formula  case  method  remark  log10 of net reaction events per site per second at 150 °C, disregarding competing reactions  log10 of net reaction events per site per second at 250 °C, disregarding competing reactions  log10 of net reaction events per site per second at 350 °C, disregarding competing reactions
amorphous Si3N4, surface groups: 4.3 NH2/nm² + 4.3 NH/nm²  reaction N-H* + Ru(tmm)(CO)3 → N-Ru(CO)3(tmm·H)* (Ru(tmm)(CO)3 = tricarbonyl(trimethylenemethane)ruthenium) at a full inhibitor layer of benzoic acid (bound by PhCOOH + NH2* → C7H5O2* + NH3; 4.3 per nm²), less one molecule per cell,, 1.16 nm² supercell, gas pressure 10 Pa  transition-state theory on optB88-vdW//r²SCAN+rVV10  not checked against measurements; from a constrained structure, not a true saddle; its edge-sharing tetrahedra may be unusually reactive; one patch of a glass that a learned potential made; the product can fall back, so it assumes a further step that takes 1 s; the slab has a lower form; the true top may be higher; with estimated vibrations  -32.3  -28.7  -26.3